r2SCAN+rVV10 gives the reaction C4H9S* + H2O → BuSH + OH* at a full inhibitor layer of butanethiol (bound by BuSH → C4H9S* + ½ H2; 5.7 per nm²) on clean Ru(0001) (A = 1.57 nm² per cell) a H–S separation at the saddle point for the bond that forms of 1.37 Å, a d$_{TS}$(O–H) of the bond cleaved in the reaction of 1.80 Å, a smallest of the 3 scissile sulfur–ruthenium bond distances at the transition state of 2.29 Å, a longest of the 3 scissile S–Ru bond lengths in the TS geometry of 2.94 Å, a lower bound on the magnitude of the imaginary vibrational frequency at the transition state of 163 cm^-1 and a zero-point vibrational energy (ZPVE) correction to the transition-state energy vs separated reactants of 0.03 eV.